DFT results

Q: What does PBEsol+D3(BJ) give for the V_Te^{0} defect (site 4 of 5) in Sb6SeTe8 in #8 (30-atom cell, from the pure elements) (remark: doubtful: it includes the strain energy of another functional's geometry)?
A: The formation energy is 1.94 eV.

Task: estimate the MACE-MPA-0 (machine-learned potential) result for the V_Mg^{0} defect (site 3 of 3) in Mg4SnSi3N8 in #81 (32-atom cell, from the pure elements).
Answer: formation energy 5.12 eV

Task: estimate the PBE result for a neutral Al interstitial in In3Al2As5 in Cm (30-atom cell, from the pure elements).
Answer: formation energy 2.75 eV

Q: What does PBEsol give for the C_i^{0} defect in Ti4C3 in #12 (under +3% of biaxial strain in the (10-10) plane, 28-atom cell, Ti-rich)?
A: The formation energy is 0.35 eV.

Q: What does PW91 give for a neutral Si vacancy (site 3 of 15) in GeSi15 in Cm (48-atom cell, Si-rich) (remark: doubtful: it includes the strain energy of another functional's geometry)?
A: The formation energy is 3.52 eV.

Task: estimate the PBEsol result for a neutral O interstitial in ferroelectric LiTaO3 in R3c (40-atom cell, from the pure elements).
Answer: formation energy 1.60 eV

Q: What does PBE give for the V_Se^{0} defect in Zn2Hg2S3Se in #25 (32-atom cell, from the pure elements)?
A: The formation energy is 1.49 eV.

Task: estimate the PBE result for the Zn_Sn^{0} defect in Zn2SnGeO6 in #146 (40-atom cell, from the pure elements).
Answer: formation energy 3.50 eV

Task: estimate the MACE-MPA-0 (machine-learned potential) result for the Ca_i^{0} defect in CaSbAsO6 in #149 (27-atom cell, from the pure elements).
Answer: formation energy -1.11 eV

Q: What does PBEsol give for the Si_i^{0} defect in ordered Ge0.25Si0.75 in #10 (32-atom cell, Ge-rich) (remark: doubtful: it includes the strain energy of another functional's geometry)?
A: The formation energy is 2.96 eV.

Q: What does PBEsol give for the Ag_Cu^{0} defect in AgCuIn4 in #97 (24-atom cell, from the pure elements)?
A: The formation energy is -0.20 eV.

Task: estimate the RPBE result for the V_Al^{0} defect (site 1 of 3) in ordered In0.5Al1.5O3 in #8 (30-atom cell, from the pure elements) (remark: doubtful: it includes the strain energy of another functional's geometry).
Answer: formation energy 10.54 eV

Q: What does PBE give for a neutral Ta vacancy in ZrTaC2 in P4/mmm (32-atom cell, from the pure elements)?
A: The formation energy is 5.67 eV.

Q: What does LDA give for a neutral Bi vacancy in BiInH6 in P4/mmm (32-atom cell, from the pure elements) (remark: doubtful: it includes the strain energy of another functional's geometry)?
A: The formation energy is 1.70 eV.

Task: estimate the r2SCAN+D3(BJ) result for a neutral Te-on-S antisite in Hg4STe3 in Pmm2 (32-atom cell, from the pure elements) (remark: doubtful: it includes the strain energy of another functional's geometry).
Answer: formation energy 0.13 eV

Task: estimate the r2SCAN result for the V_Pt^{0} defect in RhPt in #166 (32-atom cell, Rh-rich).
Answer: formation energy 1.22 eV